At the MACE-MPA-0 (machine-learned potential) level, ScVAl2 (Pmmm) shows a shear modulus (Hill average) of 51.32 GPa, a Young's modulus (Hill average) of 132.0 GPa, a Poisson's ratio (Hill average) of 0.286, a longitudinal speed of sound in a polycrystal of 6.771 km/s, a transverse speed of sound in a polycrystal of 3.706 km/s and an elastic Debye temperature of 481.8 K.

At the DFT (r2SCAN) level, a (112̄0)-oriented NiAs-type NiBi surface (4.1 Å slab) shows a mean distance to the nearest neighbour of 2.563 Å, a distance between the film's outermost nuclei of 2.585 Å and a shortest distance between two atoms of 2.563 Å.

At the DFT (PBEsol) level, a (112̄0)-oriented CdZnSeTe surface (P3m1) (4.3 Å slab) shows an ionization energy of 5.78 eV.

According to DFT (PBE), Al₂TaNbO₈ (P2) has an electron effective mass of 2.52 electron masses.

According to DFT (PBEsol), MgCdO₂ (Pm) has a formation energy of -1.79 eV per atom.

At the SCAN level, Al at the Mg position (AlMg) in MgGa₃ (P6₃/mmc) (substituted fraction x = 1/6) (remark: doubtful) shows a density of states within about 0.4 eV of the Fermi level of 0.414 states/eV per atom.

According to optB88-vdW, HfZr2TiN4 (Pmm2) (remark: doubtful: it includes the strain energy of another functional's geometry) has a formation energy of -1.96 eV per atom.

According to DFT (PBE), Ga substituting for Cd in CdInAlO4 (Imma) (1 in 4) has a lattice constant a of 6.078 Å, a lattice constant b of 6.411 Å, a lattice constant c of 8.926 Å, a mean distance from the doped site to its 4 nearest neighbours of 1.977 Å and a change in volume per atom of -1.182 %.

At the PET-OMat-S (machine-learned potential) level, Al₄As₃P (P6₃mc) shows a volume of 22.8 Å³ per atom.

According to PET-OMAD-S (machine-learned potential), In at the Hg position (InHg) (site 1 of 2) in MgHg₄Te₅ (F222) (substituted fraction x = 1/12) has a substitution energy of -0.30 eV.

According to PBEsol+D3(BJ), a sheet of Sn2SiGeSe4S4 has an energy of mixing from Sn2SiGeSe8 and Sn2SiGeS8 as such sheets of -1.106 meV/atom.

According to DFT-LDA, a neutral missing S atom (VS) (site 2 of 3) in Mo₂S₃Se (P3m1) (24-atom simulation cell, with respect to the elemental phases) (remark: doubtful: it includes the strain energy of another functional's geometry) has a formation energy of 3.65 eV.

At the DFT (PBEsol) level, a neutral missing Sc atom (VSc) in ScCd₃ (P6₃/mmc) (24-atom supercell) shows a density of states within about 0.4 eV of the Fermi level of 0.584 states/eV per atom.

According to DFT (r2SCAN), Li₃Ag (Fm3̄m) has a density of states within about 0.4 eV of the Fermi level of 0.348 states/eV per atom, a shear modulus (Hill average) of 7.62 GPa, a Young's modulus (Hill average) of 20.87 GPa and a Poisson's ratio (Hill average) of 0.369.

At the HSEsol level, a two-dimensional structure of Bi₂Sb₂Se₃Te₃ (Pm) (thickness of 2 layers) shows a calculated smallest direct gap of 0.789 eV.

According to DFT (PBE), Re at the Mo position (ReMo) in TaMoS₄ (P6̄m2) (1-in-4 doping, with -1.2% equibiaxial strain parallel to (0001)) has a density of states within about 0.4 eV of the Fermi level of 0.412 states/eV per atom.